Calculated properties

compound	system	theory	remark	result
α-cristobalite SiO2(101) at a single-silanol coverage of 4.9 groups/nm²	etch step (*O)3SiCl + HF(g) + H2O(g) → (*O)2SiClF + *OH + H2O(g) (HF breaking the Si-O back bond, with H2O as the proton's relay), cell area 1.63 nm²	HSE06-D3(BJ)//r2SCAN+rVV10 with a ωB97M-V cluster correction	r2SCAN+rVV10 missed its lab check on barriers; a higher saddle may lie on the way; a lower path may exist	activation barrier (from the adsorbed state) 1.60 eV; transition-state energy (relative to the separated reactants) 0.34 eV; reverse barrier (from the adsorbed products) 0.52 eV
oxygen vacancy (V_O) in low-density amorphous InGaZnO4 (ρ = 4.75 g/cm³)	168-atom supercell, sample 4, E_F at the CBM, referenced to ½O2	HSE06 (relaxed in HSE06)	a learned potential made the glass; not checked against measurements; corrected for the glass's own relaxation	formation energy at the most stable site (charge 0) 2.37 eV